First-principles data

HSE06@PBE run on ordered SnSe1.25S0.75 (space group Cm), isolated sheet, 2 layers (remark: doubtful) finished: E_vac − E_VBM = 6.57 eV
PBE run on AlGa2P2Sb (space group I-4m2), (100) facet, 8.1 Å film finished: E_vac − E_VBM = 4.73 eV
SCAN run on Ga2AlB3N6 (space group Cm), (010) facet, 4.3 Å film finished: E_vac − E_VBM = 5.14 eV
HSE06@PBE run on GaSBr (space group Pmmn), sheet, 2 layers finished: E_vac − E_VBM = 6.99 eV
PBEsol run on Ga3AsSb2 (space group Imm2), (100) facet, 8.4 Å film finished: E_vac − E_VBM = 4.71 eV
PBEsol run on W3Se4S2, isolated sheet finished: E_vac − E_VBM = 5.29 eV
HSE06@PBE run on β-gallium oxide (space group C2/m), (001) facet, 22.6 Å film finished: E_vac − E_VBM = 8.12 eV
WC run on zirconium nitride bromide, substitutional phosphorus on the nitrogen site in a sheet, 1 in 8 (remark: doubtful) finished: E_vac − E_VBM = 6.01 eV
PBE run on ordered Ga0.4Al0.6P0.2As0.8 (space group I-4m2), (100) facet, 8.0 Å film finished: E_vac − E_VBM = 5.11 eV
PBE+D3(BJ) run on Si2CGe (space group Pmn21), (100) facet, 9.9 Å film finished: E_vac − E_VBM = 4.75 eV
HSE03 run on CrCoS2Br2, sheet finished: E_vac − E_VBM = 6.63 eV
PBEsol run on Al4TeSeSO, isolated sheet (remark: doubtful) finished: E_vac − E_VBM = 4.53 eV
PBE run on ordered Si0.5Ge0.25Sn0.25 (space group R3m), (11-20) facet, 4.1 Å film, hydrogen-capped finished: E_vac − E_VBM = 5.04 eV
LDA run on ordered ZnS0.6Se0.2Te0.2 (space group Imm2), (100) facet, 3.9 Å film finished: E_vac − E_VBM = 5.16 eV
PBEsol run on hafnium germanate (space group Cmmm), (100) facet, 6.5 Å film finished: E_vac − E_VBM = 8.12 eV
PBEsol run on GaAlSb2 (space group R3m), (11-20) surface, 10.9 Å film finished: E_vac − E_VBM = 4.68 eV
PBE0@PBE run on BaCd2P2 (space group P-3m1), (10-11) surface, 10.3 Å film finished: E_vac − E_VBM = 4.35 eV
PBEsol run on lithium thiophosphate (space group I-42m), (100) facet, 11.1 Å film finished: E_vac − E_VBM = 5.72 eV
PBE run on Sc3BiSe2Te4, isolated sheet (remark: doubtful) finished: E_vac − E_VBM = 5.72 eV
HSEsol run on 1T-tin diselenide, isolated sheet, 2 layers finished: E_vac − E_VBM = 6.51 eV
HSEsol run on SnKAs (space group P63mc), (10-10) facet, 3.6 Å film finished: E_vac − E_VBM = 4.63 eV
rSCAN run on PtTe2, sheet finished: E_vac − E_VBM = 4.98 eV
PBEsol+D3 run on BiSbTe3 (space group C2/m), sheet, 1 layer finished: E_vac − E_VBM = 5.14 eV
AM05 run on SiO2 (space group I-4), (110) surface, 12.5 Å film finished: E_vac − E_VBM = 8.15 eV; vs observed: SiO2 (amorphous): ionisation energy = 9.4 eV
r2SCAN run on Rb2Pd3Se4 (space group Fddd), (010) surface, 5.5 Å film finished: E_vac − E_VBM = 3.54 eV
HSE06@PBE run on zinc blende Si0.5Ge0.5, (110) facet, 3.9 Å film, hydrogen-capped finished: E_vac − E_VBM = 5.39 eV
LDA run on AlGa2Sb3 (space group Imm2), (100) facet, 8.8 Å film finished: E_vac − E_VBM = 4.74 eV
r2SCAN run on InBiSnTe4 (space group R3m), isolated sheet, 2 layers (remark: doubtful) finished: E_vac − E_VBM = 4.68 eV
LDA run on tetragonal germanium dioxide, (001) facet, 7.2 Å film finished: E_vac − E_VBM = 7.14 eV
HSE06 run on Bi3SbTe6, isolated sheet finished: E_vac − E_VBM = 5.63 eV
PBEsol run on monoclinic zirconia (space group P21/c), (100) facet, 15.2 Å film finished: E_vac − E_VBM = 7.28 eV
r2SCAN run on PdPtTi2Si2 (space group Pmn21), (100) facet, 3.8 Å film finished: E_vac − E_VBM = 4.57 eV